Simulation summary

Q: What does r²SCAN give for Au2CuLa4As8 (P2, monoclinic)?
A: The magnetic moment per atom is 0.00 μB per atom.

Task: estimate the r²SCAN result for a neutral O vacancy in LaNiO3 (R-3c) (O-rich).
Answer: formation enthalpy 2.38 eV

Q: What does r²SCAN give for CmBN2 (R-3c, rhombohedral)?
A: The shear modulus is 70 GPa and the Young's modulus is 183 GPa.

Task: estimate the r²SCAN result for Ga4Rh8Sc3Ca (Pm-3m, cubic).
Answer: atomic volume 15.1 Å^3/atom

Q: What does r²SCAN give for Nb6Ba4O13 (I4mm, tetragonal)?
A: The bulk elastic modulus is 165 GPa.

Task: estimate the r²SCAN result for the Th3CeO8(221) surface (Pm-3m, cubic).
Answer: specific surface energy 1.14 J m-2

Q: What does r²SCAN give for the ZnN2O6(110) surface (Pa-3, cubic)?
A: The specific surface energy is 0.29 J m-2.

Q: What does G0W0 with the Bethe-Salpeter equation (from r²SCAN) give for rhombohedral AlLaO3 (R-3c, rhombohedral)?
A: The lowest direct excitonic transition energy from G₀W₀ and the Bethe–Salpeter equation is 5.85 eV and the theoretical exciton binding energy included in the optical gap is 0.31 eV.

Q: What does r²SCAN give for the (210) surface of BaMgH3Cl (Pnma)?
A: The specific surface energy is 0.35 J m-2.

Task: estimate the r²SCAN+U ΔSCF result for LaOBr (P4/nmm).
Answer: Ce³⁺ Stokes shift 0.45 eV

Q: What does r²SCAN+rVV10 give for RbKBa4O5 (P2/m)?
A: The density ρ is 5.20 g/cm3, the energy relative to competing phases is 29 meV per atom and the atomisation energy per atom is 4.61 eV per atom.

Task: estimate the r²SCAN result for In2Zr8N9 (R-3m).
Answer: weighted surface energy of the Wulff shape 0.56 J m-2, flatness of the Wulff construction 6, Wulff shape sphericity Ψ 0.56 and energy of formation for a particle 5 nanometres in size -1.552 eV per atom

Q: What does a fit to the RPA's screening (on r²SCAN's bands) give for MgO (R-3m, rhombohedral)?
A: The inverse screening length is 1.46 Å⁻¹.

Task: estimate the r²SCAN result for PaYO4 (R-3m, rhombohedral).
Answer: theoretical energy gap 2.58 eV

Task: estimate the r²SCAN+U result for a neutral O vacancy in Sr6MgFe2WO14 (P4/n) (O-rich).
Answer: formation enthalpy 0.47 eV

Task: estimate the r²SCAN+rVV10 result for the W2RbO6F(001) surface (C2, monoclinic) (remark: perhaps lowered by a distortion).
Answer: specific surface energy 0.35 J m-2

Task: estimate the r²SCAN result for W8Al3N16 (R-3m, rhombohedral).
Answer: atomic volume 9.6 Å^3/atom

Q: What does r²SCAN give for Cd5Hg5Te2S8 (P21, monoclinic)?
A: The atomic volume is 27.4 Å^3/atom.

Q: What does r²SCAN give for Li2GeOSe2 (Cmc21, orthorhombic)?
A: The bulk elastic modulus is 27 GPa.

Task: estimate the r²SCAN result for MgPbTeO6 (P-31c, trigonal).
Answer: atomic volume 11.8 Å^3/atom

Task: estimate the r²SCAN result for AlAuPt2 (Pmma, orthorhombic).
Answer: shear modulus 57 GPa and Young's modulus 155 GPa

Task: estimate the HSE result for Ga6Te5Se (P-1, triclinic).
Answer: theoretical min. direct gap 1.68 eV and theoretical band gap with SOC 1.62 eV

Task: estimate the r²SCAN result for Bi16PbBa9O34 (P1, triclinic).
Answer: bulk elastic modulus 39 GPa

Q: What does r²SCAN give for ZnCu16Gd7O32 (P2, monoclinic) (remark: the magnetic order is undecided)?
A: The maximum local moment m_max is 6.90 μB, the magnetization is 1.06 T, the abs(P(EF)) is 100 % and the energetic preference for ferromagnetism over the lowest-lying alternative ordering is 0.0 meV per magnetic atom.

Task: estimate the r²SCAN result for Ti2GeSi3 (Pmma).
Answer: atomic volume 14.7 Å^3/atom

Task: estimate the r²SCAN result for Ti6Ge5 (Ibam, orthorhombic).
Answer: density ρ 6.19 g/cm3, energy relative to competing phases 15 meV per atom, atomisation energy per atom 5.02 eV per atom and electronic DOS g(EF) 0.84 per eV per atom

Q: What does r²SCAN+U+rVV10 give for Mn6BiPbCaNaO16 (Pm, monoclinic)?
A: The theoretical energy gap is 1.20 eV.

Task: estimate the r²SCAN+rVV10 result for CuPO3 (Pnma, orthorhombic).
Answer: magnetic moment per atom 0.00 μB per atom

Q: What does r²SCAN give for the Y8AlSi2O20As(11-1) surface (P1, triclinic) (remark: may be polar)?
A: The specific surface energy is 1.28 J m-2.

Task: estimate the r²SCAN+rVV10 result for Hg8Mg2SeS9 (P-4m2, tetragonal).
Answer: formation energy -0.48 eV per atom

Q: What does r²SCAN give for the (001) surface of BaCa2Ru2O7 (P42/mnm) (remark: on (001), O next to Ca, H to Ca and O)?
A: The r2SCAN E_act for H2O_ads dissociation is 0.11 eV and the r2SCAN transition-state energy for H2O dissociation is -1.04 eV.

Task: estimate the r²SCAN result for Zn2Zr4N (Fd-3m, cubic).
Answer: shear modulus 56 GPa and Young's modulus 147 GPa